Calculations on Ti₂RhAl [F4̄3m, no. 216] with DFT (r2SCAN) yield a Re(ε) at 633 nm of 16 and an imaginary permittivity ε″ at 633 nm of 40.
With r²SCAN+U, we obtain for Ca₂MgNpO₆ [P2₁/c, no. 14] a magnitude of e²qQ/h at the Mg site of 1.33 MHz and a highest zero-field quadrupole resonance frequency of the Mg nuclei of 0.387 MHz.
Calculations on RbUI₆ [C2/m, no. 12] with r²SCAN+rVV10 yield a hole effective mass along the b axis of 0.62 m_e, a hole effective mass along [101̄] of 1.1 m_e and a m*h (13° off [101]) of 2.5 m_e.
With r²SCAN+U, we obtain for Rb₄Np₃O₁₀ [I4/mmm, no. 139] an unscreened plasma frequency of 0.94 eV, an rms Fermi velocity ⟨v_F²⟩^(1/2) of 2.57 ×10⁵ m/s, a ρ0λ product of 143 ×10⁻¹⁶ Ω m², a min. plasma freq. of 0.00 eV, a maximum plasma energy ħω_p of 1.15 eV and a ρ0λ along the best axis of 95.4 ×10⁻¹⁶ Ω m².
With r²SCAN+U, we obtain for CaCrO₃ [C2/c, no. 15] an EFG Vzz (Ca) of -1.63 ×10²¹ V/m², an asymmetry parameter of the electric field gradient at Ca of 0.69, a magnitude of e²qQ/h at the Ca site of 1.61 MHz, a highest zero-field quadrupole resonance frequency of the Ca nuclei of 0.328 MHz, an EFG Vzz (Cr) of -6.79 ×10²¹ V/m² and an asymmetry parameter of the electric field gradient at Cr of 0.34.
With DFT (r2SCAN), we obtain for Ni₂Pd₆Au [C2/m, no. 12] a saturation magnetisation μ_0M_s of 0.32 T and a spin polarization ratio at the Fermi level of -66 %.
Calculations on C₁₃H₈Cu₂N₂O₅ [C2/c, no. 15] with r²SCAN+rVV10 yield a CBM effective mass of 6.30 m_e.
With DFT (r2SCAN), we obtain for RuPdPt₂ [P4/mmm, no. 123] a magnitude of e²qQ/h at the Pd site of 27.1 MHz and a highest zero-field quadrupole resonance frequency of the Pd nuclei of 8.12 MHz.